Relaxed structures from a DFT study of the reaction NiCl2* + H* → NiCl* + HCl* on Al/Ni-terminated NiAl(110) precovered with 12.8 H per nm²

They can include metastable forms and reference structures, such as a clean host or a free molecule. Learned potentials proposed many of the starting structures, and made any amorphous part.

A slab (Al32H12Ni32), relaxed in rev-vdW-DF2 with the first 32 atoms held:
76
Lattice="9.9787 0 0 -3.3262 9.408 0 0 0 22.5" pbc="T T F"
Ni 0 0 6
Al 2.495 0 6
Ni 4.989 0 6
Al 7.484 0 6
Al -0.832 2.352 6
Ni 1.663 2.352 6
Al 4.158 2.352 6
Ni 6.652 2.352 6
Ni -1.663 4.704 6
Al 0.832 4.704 6
Ni 3.326 4.704 6
Al 5.821 4.704 6
Al -2.495 7.056 6
Ni 0 7.056 6
Al 2.495 7.056 6
Ni 4.989 7.056 6
Al 0.832 1.176 8.037
Ni 3.326 1.176 8.037
Al 5.821 1.176 8.037
Ni 8.316 1.176 8.037
Ni 0 3.528 8.037
Al 2.495 3.528 8.037
Ni 4.989 3.528 8.037
Al 7.484 3.528 8.037
Al -0.832 5.88 8.037
Ni 1.663 5.88 8.037
Al 4.158 5.88 8.037
Ni 6.653 5.88 8.037
Ni -1.663 8.232 8.037
Al 0.832 8.232 8.037
Ni 3.326 8.232 8.037
Al 5.821 8.232 8.037
Ni 1.684 2.353 10.029
Al 2.49 6.99 9.986
Al -2.49 7.107 10.014
Al 2.536 0.015 10.069
Al 7.508 0.004 10.065
Ni 0.03 0.078 10.087
Al 4.176 2.311 10.116
Ni 6.653 2.345 10.148
Al -0.835 2.408 10.079
Al 0.807 4.669 10.062
Ni 3.325 4.672 10.088
Al 5.812 4.688 10.117
Ni 8.265 4.735 10.105
Ni 0.014 7.037 10.063
Ni 4.973 7.035 10.082
Ni 1.717 9.367 10.074
Ni 3.264 8.01 11.942
Ni 1.68 5.833 12.043
Al 5.93 1.004 12.135
Al 0.848 1.211 12.088
Ni 8.372 1.256 12.123
Al 2.509 3.467 12.08
Al -0.83 5.92 12.088
Ni 6.684 6.164 12.059
Al 0.859 8.173 12.077
Ni -1.636 8.267 12.082
Al 5.781 8.35 12.065
Al 7.4 3.622 12.158
Al 4.279 5.741 12.166
Ni 3.263 1.091 12.347
Ni 4.941 3.268 12.342
Ni -0.099 3.636 12.306
H 1.24 4.472 13.027
H 2.823 6.748 12.984
H -2.163 6.945 13.027
H -0.455 2.126 13.062
H -0.469 9.034 13.102
H 4.581 1.775 13.153
H 7.331 1.079 13.311
H 2.22 1.883 13.27
H 3.99 4.138 13.276
H -1.139 4.343 13.297
H 5.658 6.125 13.284
H 6.154 3.465 13.392
